(112̄0) Cd₃Zn₂S₂Te₃ surface (space group R3m), film thickness 8.5 Å by DFT-HSE06 => ionization energy 5.96 eV
HfSn₄S₉Se, neutral missing S atom (v_S) (site 9 of 9) in a sheet, supercell of 30 atoms by optB88-vdW => ionization energy 5.82 eV
MgSn2Sb2 (space group Cmc21), (010) surface, 8.6 Å film by r2SCAN+SOC => ionization energy 4.46 eV
Sc6TeO12 (space group R-3), (10-11) surface, 11.8 Å film by DFT-r2SCAN => ionization energy 6.44 eV